DFT results

Within r2SCAN+rVV10, a sheet of ZrSnS4 in P2/m (3 layers) is found to have a theoretical energy gap of 0.51 eV.

A (10-10) surface slab of TaMoN2 (ca. 8 Å thick, outermost nitrogen exchanged for carbon) was studied in DFT-PBE, where its density of electronic states g(E) within roughly 0.2 eV on either side of the Fermi level equals 0.437 states/eV per atom.